First-principles data

crystal; space group; system; theory; remark; result
WMoO6; P4cc; (001) biaxial strain, ε = +1%; PBE; -; "hole mass (harmonic mean over directions) 4.943 m_e; energy relative to the unstrained cell 1.229 meV/atom; mean in-plane stress, positive in tension 1.351 GPa"
Ca2Bi2Se5; P-3m1; constrained to the Pb2Bi2Se5 lattice; LDA (VWN); -; hole mass (harmonic mean over directions) 0.628 m_e
In2Al2PAs3; R3m; on the lattice of In2Ga2PAs3; LDA; -; hole mass (harmonic mean over directions) 0.134 m_e
NaLiMn2O4; P2; uniaxially strained by -1% along [001]; PBEsol; -; "hole mass (harmonic mean over directions) 0.907 m_e; largest spin moment on one atom 2.987 μB; energy relative to the unstrained cell 0.584 meV/atom; uniaxial stress, positive in tension -1.850 GPa"
Bi2S3; -; sheet, on the lattice of Bi2Se3; r2SCAN; -; hole mass (harmonic mean over directions) 1.325 m_e
Sc4HfZrO10; Amm2; (001) biaxial strain, ε = -0.5%; PBEsol; doubtful: the differences between the cells may be largely numerical noise or rounding; hole mass (harmonic mean over directions) 1.566 m_e
Ba2Hf2N3F3; P-4m2; -; PBE; doubtful; hole mass (harmonic mean over directions) 1.158 m_e
MgCdZn2Te4; Cm; (001) biaxial strain, ε = +0.75%; PBE+D3(BJ); -; "hole mass (harmonic mean over directions) 0.242 m_e; energy relative to the unstrained cell 0.583 meV/atom; mean in-plane stress, positive in tension 0.369 GPa"
K4Cl3Br; R-3m; (0001) biaxial strain, ε = +3%; PBE+D3; -; "hole mass (harmonic mean over directions) 2.648 m_e; energy relative to the unstrained cell 4.326 meV/atom; mean in-plane stress, positive in tension 0.662 GPa"
BAs; P-6m2; -; rev-vdW-DF2; doubtful; hole mass (harmonic mean over directions) 0.299 m_e
LuBiAl2O6; P4/mmm; -; r²SCAN+rVV10; doubtful; hole mass (harmonic mean over directions) 1.049 m_e
InScZnO4; R3m; -; LDA; -; "hole mass (harmonic mean over directions) 1.985 m_e; shear modulus (Hill average) 56.09 GPa; Young's modulus (Hill average) 151.6 GPa; elastic constant C11 267.4 GPa; elastic constant C12 168.8 GPa"